First-principles data

Hf(NMe2)4 adsorbed on a free monolayer of h-BN, coverage 0.74 per nm², intact by r2SCAN+rVV10 -> shortest non-bonded adsorbate Hf to surface N distance 4.03 Å, largest adsorption-induced change in Hf-N bond length 0.012 Å